Computed values

* tetragonal SiGe5N8 (No. 82): DFT (PBE) (remark: doubtful: it includes the strain energy of another functional's geometry) ΔEf -0.08 eV per atom
* 2H-tungsten ditelluride, 2D form, 2-layer slab: rev-vdW-DF2 (remark: doubtful) mean layer spacing 7.107 Å
* CuAlAsI (R3m), sheet, 4 layers: PBE+D3(BJ) cleavage energy Ecl 0.56 J/m2
* CdSbS2Br (C2/m), Se substituting for Br, 25% Se: r2SCAN+D3(BJ) net magnetic moment of the simulation cell (spin only) 1 Bohr magnetons, maximum atom-resolved spin moment 0.513 Bohr magnetons